DFT results

compound & case & theory & remark & result \\
\hline
amorphous hydrogenated silicon nitride (SiN:H) with 20 atomic percent hydrogen (simulation cell Si$_{44}$N$_{62}$H$_{26}$) & one NH3 molecule, bottleneck of one cell, ring = 8 Si + 8 N, d(bottleneck center–nearest atom) = 1.26 Å in the unperturbed host, guest–host d$_{min}$ = 1.48 Å for H···N & PBE0-D3(BJ) on r2SCAN+rVV10 geometries & not checked against measurements; the glass is a bond-switching model; for the intact gas, which may also react with the glass & percolation barrier for permeation through the glass, measured from the free gas 1.57 eV; diffusion energy barrier ΔE$_{diff}$ (top of the easiest pathway through the glass, with the lowest-energy site as zero) 2.75 eV \\
SiO$_2$(101) (α-cristobalite, single SiOH: 4.9 nm⁻²) & Hf atom (in Cl3H2HfO3Ti; bonded to 3 O, and to 2 O of the surface) of the adsorbed product of the step Hf-O-H* + TiCl4 → Hf-O-TiCl3* + HCl (earlier: HfCl4 binds at O-H and loses Cl as HCl, then H2O replaces the grafted group's Cl with OH, releasing HCl (three times)), θ = 0.61 nm⁻² & r2SCAN on r2SCAN+rVV10 geometries & the product may have lower forms & atoms-in-molecules (AIM) charge on Hf in the ground state 2.62 e; net Bader charge of the core-ionized hafnium atom, core-hole charge included 2.79 e; Bader electrons gained by the adsorbate upon core-hole creation (overestimates the charge transfer) 0.32 \\